Computed values

| Formula | Symmetry | Case | Functional | Result |
|---|---|---|---|---|
| CaIrPb2 | Cmcm | +2% biaxial strain in the (001) plane | DFT-PBEsol | DOS within ~0.2 eV of EF 0.505 states/eV per atom; strain energy Es 4.114 meV per atom; direction-averaged in-plane stress σip (positive for tension) 1.402 GPa |
| Ca3O14Sc3Sn2Ta | P321 | - | MACE-MPA-0 (machine-learned potential) | ΔEf -2.91 eV atom⁻¹ |